{"compound": "HfWO4", "space_group": "P21, #4", "method": "PBE", "unit-cell edge length a [Å]": 5.080, "b [Å]": 5.041, "lattice parameter c [Å]": 5.328, "density [g/cm3]": 10.62, "average nearest-neighbor distance [Å]": 2.069, "cell angle beta (conventional cell) [deg]": 102.2}
{"compound": "Sc5InN6", "space_group": "P2/m", "system": "neutral In-on-Sc antisite (site 2 of 3), 24-atom cell", "method": "r²SCAN", "computed maximum bandgap in the neighbourhood of the Fermi energy [eV]": 1.114, "computed gap between the highest occupied and lowest unoccupied levels [eV]": 1.114}
{"compound": "In2O3", "space_group": "Pbcn, #60", "system": "(0 1 0) surface, 8.3 Å thick", "measured": "In2O3 (Ia-3): electron affinity 4.5 eV", "method": "PBEsol", "conduction band minimum below the vacuum level [eV]": 5.97}
{"compound": "WSSe", "space_group": "P-3m1, #164", "system": "bromine replacing selenium, 1-in-8 replacement", "method": "rev-vdW-DF2", "substitution energy E_sub [eV]": 1.28}
{"compound": "YInCl2", "space_group": "R3m", "system": "sheet, 1 layer", "method": "PET-MAD-S 1.6 (machine-learned potential)", "remark": "doubtful: it includes the strain energy of another functional's geometry", "ΔHf [eV atom⁻¹]": -1.34}
{"compound": "rock-salt InN", "system": "(1 1 0) surface, 21.4 Å thick", "method": "PBEsol", "average nearest-neighbor distance [Å]": 2.287, "film thickness (nucleus to nucleus) [Å]": 19.65, "minimum nearest-neighbour distance [Å]": 2.193}
{"compound": "YCl", "space_group": "R-3m, #166", "system": "2D sheet, 1 ML", "method": "PBE", "DOS within ~0.2 eV of EF [states/eV per atom]": 1.584}
{"compound": "ordered ZnTe0.75Se0.25", "space_group": "P-43m, #215", "method": "MACE-MPA-0 (machine-learned potential)", "G_VRH [GPa]": 21.19, "VRH-averaged elastic modulus E [GPa]": 55.34, "highest phonon frequency at q = 0 for the cell used in the calculation [cm⁻¹]": 175.9, "ΔH_mix relative to ZnTe (F-43m) and ZnSe (F-43m) [meV atom⁻¹]": 16.59, "ν (Hill average)": 0.306, "polycrystalline longitudinal elastic wave velocity vl [km s⁻¹]": 3.777}
{"compound": "RuNi2Al3", "space_group": "Cmmm, #65", "method": "PBEsol", "Debye temperature from elastic constants [K]": 491.6}
{"compound": "CuGaBr4", "space_group": "C2/m, #12", "method": "PET-OMAD-S (machine-learned potential)", "remark": "doubtful: it includes the strain energy of another functional's geometry", "ΔHf [eV atom⁻¹]": -0.65}
{"compound": "V2TaAsS6", "space_group": "Cm", "method": "rev-vdW-DF2", "remark": "doubtful: it includes the strain energy of another functional's geometry", "ΔHf [eV atom⁻¹]": -0.85}
{"compound": "CuPt-ordered GaP0.5As0.5", "space_group": "R3m, #160", "system": "(11-20) surface, 3.9 Å thick", "measured": "GaP0.5As0.5 (alloy, F-43m): smallest direct gap 2.04 eV (polycrystal, 1e+17 carriers per cm³, 300 K, electroreflectance)", "method": "PBE0@PBE", "computed minimum direct band gap [eV]": 3.271}